crystal & space group & system & theory & result \\
\hline
MgO2Zn & Pmc21 & - & r2SCAN meta-GGA & d_max from Mg to its first coordination shell 1.977 Å \\
GeSnS2Se2 & - & sheet, -2.4% biaxial strain in its plane & PBE+D3(BJ) & E_strained − E_unstrained 13.88 meV/atom; average in-plane stress σ_2D (+ tensile, − compressive) -2.559 N/m \\